{"compound": "AgCuHgSnTe4", "space_group": "#82", "system": "at 6 GPa", "method": "HSE06", "theoretical electronic band gap [eV]": 0.52}
{"compound": "LaAlPAs", "space_group": "#160", "method": "r2SCAN+D3(BJ)-ATM", "theoretical electronic band gap [eV]": 1.55}
{"compound": "Ga2CO", "space_group": "#166", "method": "PBEsol", "theoretical electronic band gap [eV]": 0.00}
{"compound": "SrCuGa2Sn", "space_group": "#44", "system": "on the lattice of SrAuGa2Sn", "method": "HISS", "theoretical electronic band gap [eV]": 0.00}